Simulation summary

Cr2 O8 Si2 Sr1 [No. 165] by PBE+U -> net moment 0.00 μB per atom
Ag1 Cr1 Te2 [No. 160] by DFT (PBEsol) -> net moment 0.75 μB per atom
Se3 Te1 V1 W1, two-dimensional structure, constrained to the WMoSe3Te lattice by DFT-LDA -> net moment 0.00 μB per atom
FeO [Fm-3m] by revPBE -> net moment 2.00 μB per atom
Ag1 Co1 Cu1 [No. 156] by LAK (remark: not the ground state) -> net moment 0.61 μB per atom
Br2 Cr1 [No. 12], at 6 GPa by DFT-LDA (remark: not the ground state; doubtful) -> net moment 1.29 μB per atom
NiSnO2Cl2, sheet, +1.5% uniaxial strain along a shortest lattice vector, other dimensions held by revPBE -> net moment 0.33 μB per atom
Cu2VN2Br [P-6m2] by DFT-LDA -> net moment 0.02 μB per atom